First-principles data

- TeAsI in P3m1: r2SCAN+rVV10 calculated smallest direct gap 1.254 eV
- ilmenite SnCdO3 in R-3: r2SCAN+rVV10 calculated smallest direct gap 1.904 eV; vs expt.: band gap 3.07 eV (ilmenite)
- HfSiGe2O8 in P2/m: AM05 calculated smallest direct gap 1.863 eV
- CeOHI in R-3m: r2SCAN+D3(BJ) calculated smallest direct gap 0.846 eV
- TaInO4 in Cmmm: r²SCAN calculated smallest direct gap 2.989 eV
- Be3Zn3S5Se in P3m1, -2% biaxial strain in the (0001) plane: B1WC calculated smallest direct gap 3.086 eV
- Al3PAs2 in P3m1, at 1.5 GPa: HSE06 calculated smallest direct gap 3.144 eV
- ZnBeSeTe in P3m1, under an applied pressure of 1 GPa: GLLB-SC calculated smallest direct gap 2.179 eV
- hafnon (HfSiO4): RS-DDH+SOC calculated smallest direct gap 8.607 eV
- Al4GaP5 in I-4: DD-PBE0 calculated smallest direct gap 2.790 eV
- PtO2 in P63mc, +1% biaxial strain in the (0001) plane: evGW@r2SCAN calculated smallest direct gap 3.651 eV
- TlLiRbSb in R3m: HSE12 calculated smallest direct gap 1.373 eV
- I8BrCl3 in P1, -1.5% (100) biaxial strain: LDA calculated smallest direct gap 1.217 eV
- GaCuMgSe3 in Cm: GW (G0W0 from HSE06) calculated smallest direct gap 1.501 eV
- PtNa2 in Fm-3m: r²SCAN calculated smallest direct gap 0.909 eV
- InGaPSb in I2_12_12_1: M05-2X calculated smallest direct gap 2.497 eV